Formula & Case & Method & Remark & log10(k_reverse [s⁻¹]) at 125 °C, incl. ZPE & log10(k_reverse [s⁻¹]) at 400 °C, incl. ZPE \\
\hline
dangling bond on a Ge atom back-bonded to two Ge and one Si, near the interface between SiO2 and unstrained Si0.25Ge0.75(001) & 0.5 Å into the Si0.25Ge0.75 from interface 2, total charge 0, reaction: Ge• + NH3 → Ge-NH2 + H & RPBE + transition-state theory with a kT/h prefactor & one path at one site in one model; the bonds that change differ from those named; the released atom ends up bonded, not free; not checked against measurements & 10.6 & 11.8 \\
O vacancy near the interface of SiO2 on Si0.5Ge0.5(001) strained to Si & 0.9 Å into the Si0.5Ge0.5 from interface 1, total charge 0, reaction: Si-Si + H2O → Si-OH + H-Si & RPBE + transition-state theory with a kT/h prefactor & one path at one site in one model; the bonds that change differ from those named; not checked against measurements & -4.2 & 3.0 \\
regular O atom near the interface of SiO2 on the polar faces of 4H-SiC & 0.9 Å into the amorphous SiO2 from interface 1, the Si face, (0001), of 4H-SiC against SiO2, total charge +1, reaction: H in a bond of the channel → H on the interface's O & r²SCAN + transition-state theory with a kT/h prefactor & one path at one site in one model; not checked against measurements & 0.9 & 6.0 \\
a Si dangling bond (backed by two Ge and one O) near the interface of HfO2/SiO2 on Si0.75Ge0.25(001) strained to Si & 0.4 Å into the Si0.75Ge0.25 from interface 4, the lower (001) face of Si0.75Ge0.25 against SiO2, total charge 0, reaction: Si• + HF → Si-F + H & RPBE + transition-state theory with a kT/h prefactor & one path at one site in one model; the released atom ends up bonded, not free; an end point may not be fully relaxed; more than one step, with one saddle converged; not checked against measurements & -13.7 & -2.6 \\
an O vacancy near the interface of La-doped HfO2/SiO2 on Si(001) & 0.3 Å into the amorphous SiO2 from interface 3, the second interface of SiO2 with HfO2, total charge 0, reaction: the O vacancy + H2 → 2 H on its cations & HSE06 + transition-state theory with a kT/h prefactor & one path at one site in one model; not checked against measurements & -3.5 & 3.4 \\
Si DB with Si_2O backbonding near the HfO2/Si(001) interface & 0.4 Å into the Si from interface 1, the upper (001) face of Si against HfO2, total charge 0, reaction: Si-H + NH3 → Si-NH2 + H2 & HSE06 + transition-state theory with a kT/h prefactor & one path at one site in one model; the products have a lower arrangement; not checked against measurements & -6.8 & 1.5 \\
As dangling bond backed by two Ga and one As, near the Al2O3/As-terminated GaAs(001) interface & 1.2 Å into the GaAs from interface 1, the upper As-terminated (001) face of GaAs against Al2O3, total charge 0, reaction: among the atoms of As• + HCl, a step that breaks Cl-H and forms As-H & HSE06 + transition-state theory with a kT/h prefactor & one path at one site in one model; a more direct path may be much lower; not checked against measurements & -9.8 & -0.3 \\
SiO2 layer on Si0.75Ge0.25(110) strained to match silicon in-plane & Si dangling bond (backed by three Si, a centre of the Pb family) near the interface, 0.9 Å into the Si0.75Ge0.25 from interface 1, total charge 0, reaction: Si• + H2S → Si-SH + H & HISS + transition-state theory with a kT/h prefactor & one path at one site in one model; the bonds that change differ from those named; the released atom ends up bonded, not free; the products have a lower arrangement; not checked against measurements & 5.7 & 8.9 \\
N vacancy near the heterointerface of Al0.25Ga0.75N grown pseudomorphically on GaN(0001) & 0.9 Å into the GaN from interface 2, the N face, (000-1), of GaN against Al0.25Ga0.75N, total charge +1, reaction: the N vacancy + H2 → 2 H on its cations & r²SCAN + transition-state theory with a kT/h prefactor & one path at one site in one model; the H2 is bound to the site; not checked against measurements & -9.8 & -0.3 \\